compound; case; theory; remark; result
α-cristobalite SiO2(101) with 4.9 single silanols per nm²; "O atom (in C5H5MgO3; bonded to C and O; accepting an H bond from O; one of 2 alike) of the adsorbed product of the step O-Mg(C5H5)* + O3 → O-Mg(C5H5O3)* (earlier: MgCp2 binds at O-H and loses Cp as CpH), coverage 0.61 per nm²"; r2SCAN ΔSCF on r2SCAN+rVV10 geometries; "its lab check passed, but had no case like this; the product may have lower forms"; initial-state part of the O 1s shift (relative to the substrate's own line) 1.14 eV
SiO2/Si(001) under 1.5% biaxial compressive strain; "O atom (bonded to 2 Si at 1.62 to 1.66 Å with an angle of 130°; 3.3 Å from the defect's centre; 0.8 Å into the amorphous SiO2 from the interface) at a Si dangling bond (backed by three Si) (charge 0; spin moment 1 μB; 0.9 Å into the Si from the interface) in a stack"; PBEsol ΔSCF on HSE06 geometries; "atoms' shifts narrowly missed their lab check; one small model of the interface"; "initial-state part of the O 1s shift (relative to the same atom without the defect) 0.01 eV; final-state (screening) part of the O 1s shift (relative to the same atom without the defect) -0.03 eV"
pristine (0001) facet of α-phase Al2O3; "surface O atom (bonded to Al, and to W of the adsorbate; 0.5 Å above the adsorbate-free surface's top heavy atom) beside the adsorbed product of the step WF5* → WF4* + F* (earlier: WF6 dissociates at its bond to F), at a coverage of 0.73/nm²"; r2SCAN ΔSCF on r2SCAN+rVV10 geometries; "its lab check passed, but had no case like this; the product may have lower forms"; initial-state part of the O 1s shift (relative to the substrate's own line) 2.99 eV
hexagonal lanthana; Cr_La center, charge +3, atom: O with 1 Cr at 1.65 Å and 3 La at 2.76 to 3.23 Å, 1.6 Å from the defect; r2SCAN ΔSCF; such values missed their lab check; initial-state part of the O 1s shift (relative to the same site in the perfect crystal) 3.16 eV
bare (001) surface of monoclinic HfO2; "O atom (bonded to H and O; donating an H bond to O) of intact adsorbed H2O2, at a coverage of 0.95/nm²"; r2SCAN ΔSCF on r2SCAN+rVV10 geometries; "not checked against measurements; the surface is metastable, as it has a lower form; at best metastable, as a reacted form is lower; a bond of the surface opens"; initial-state part of the O 1s shift (relative to O bonded to H and O in gaseous H2O2) 0.88 eV
HfO2/SiO2 on strained Si0.75Ge0.25(001) with the in-plane lattice constant of Si; "O atom (bonded to 2 Si at 1.63 to 1.64 Å with an angle of 143°; 4.3 Å from the defect's centre; 0.6 Å into the amorphous SiO2 from the Si0.75Ge0.25/SiO2 interface at the channel's upper face) at a Si vacancy with added H (charge 0; spin moment 1 μB; 2.7 Å into the Si0.75Ge0.25 from the Si0.75Ge0.25/SiO2 interface at the channel's upper face) in a stack"; PBEsol ΔSCF on HSE06 geometries; "atoms' shifts narrowly missed their lab check; one small model of the interface; the alloy is an ordered stand-in"; "initial-state part of the O 1s shift (relative to the same atom without the defect) 0.12 eV; final-state (screening) part of the O 1s shift (relative to the same atom without the defect) -0.15 eV"
clean Si(111) 2×2, adatom/rest-atom reconstructed; "O atom (in C5H7O2; bonded to C, and to Si of the surface; one of 2 alike) of reacted acetylacetone (enol) (split into C5H7O2 (on Si) and H (on Si)), at a coverage of 0.65/nm²"; r2SCAN ΔSCF on r2SCAN+rVV10 geometries; "not checked against measurements; the real surface's full reconstruction is left out; other products may be lower"; initial-state part of the O 1s shift (relative to O bonded to C in gaseous Hacac) 2.68 eV
Cu2O(111) (clean surface); O atom (bonded to C, and to 2 Cu of the surface) of intact adsorbed Mo(CO)6, at a coverage of 0.81/nm²; r2SCAN ΔSCF on r2SCAN+rVV10 geometries; "its lab check passed, but had no case like this; another termination may be more stable; the surface is metastable, as it has a lower form; partly dissociated, with a bond stretched by over 18%; includes a rearrangement of the slab; a bond of the surface opens"; initial-state part of the O 1s shift (relative to the substrate's own line) 0.11 eV
hydroxylated monoclinic ZrO2(-111) surface (4.5 bridging OH/nm²); "O atom (in C12H10Co2O6; bonded to C; one of 5 alike) of reacted dicobalt hexacarbonyl tert-butylacetylene (rearranged), at a coverage of 0.75/nm²"; r2SCAN ΔSCF on r2SCAN+rVV10 geometries; "not checked against measurements; other products may be lower"; initial-state part of the O 1s shift (relative to O bonded to C in gaseous CCTBA) 0.32 eV
amorphous Si2N2O terminated with 1.7 NH2, 3.4 OH and 3.4 NH per nm²; O atom (bonded to N of the surface) of reacted O2 (split into O (on N) and O (on Si)), at a coverage of 0.85/nm²; r2SCAN ΔSCF on r2SCAN+rVV10 geometries; "its lab check passed, but had no case like this; one small patch, and a learned potential made the glass; the surface is metastable, as it has a lower form; other products may be lower"; initial-state part of the O 1s shift (relative to the substrate's own line) 2.65 eV